Calculated properties

ZnGaAlSeTe3 in P1 was studied in GGA-PBEsol, where its bulk modulus equals 36 GPa. InAl5N4As2 in R3, No. 146 was studied in GGA-PBEsol, where its V/N equals 15.8 A^3/atom. Within PET-MAD-S 1.6+D3(BJ) (machine-learned potential), CdSiN2 in I-42d (+2.4% biaxial strain in the (001) plane) is found to have a ΔE vs. the undeformed cell of 9.033 meV per atom and a mean biaxial stress (tension positive) of 5.009 GPa. Within PET-OMAD-S (machine-learned potential), MgIn2GeN4 in I-42m, No. 121 (-0.5% isotropic strain within the (100) plane) is found to have a wavenumber of the lowest-lying optical phonon at the Brillouin zone centre (negative if imaginary) of 132.3 cm^-1. Within BLYP, Sc3BC3 in P4/mmm, No. 123 is found to have a ΔH_f of -0.76 eV/atom. Within r²SCAN, ZrNi2P2 in I4/mmm, No. 139 (-0.5% isotropic strain within the (100) plane) is found to have a cell parameter along the c axis of 9.411 Å, a ρ_calc of 7.012 g/cm3, a mean NN distance of 2.341 Å, a shortest Ni–neighbor distance in the first coordination shell of 2.216 Å, a distance from Ni to its farthest first-shell neighbor of 2.226 Å and an ε_⊥ (normal to the (100) plane) of 0.383 %. Within DD-r2SCANH, CsInCdBr6 in P312, No. 149 is found to have a calculated band gap of 5.59 eV. Within M05, InAl2P3 in Imm2, No. 44 (+1.2% isotropic strain within the (001) plane) is found to have a calculated lowest direct bandgap of 3.476 eV. Ru2RhNi in P2/m, No. 10 was studied in r²SCAN, where its total EPC strength λ equals 0.625 and its electronic MFP λ_e (T = 300 K) equals 3.760 nm. Sn2AsSe in R-3m, No. 166 was studied in GGA-PBEsol, where its resistivity–mean free path product in the basal plane equals 9.761 10⁻¹⁶ Ω m² and its (ρλ)_c equals 11.36 10⁻¹⁶ Ω m². Within DFT-LDA, La2CuO2 in I4/mmm, No. 139 is found to have a V/N of 19.8 A^3/atom. La2LuScO6 in P-6m2, No. 187 was studied in MACE-MPA-0 (machine-learned potential), where its V/N equals 19.4 A^3/atom.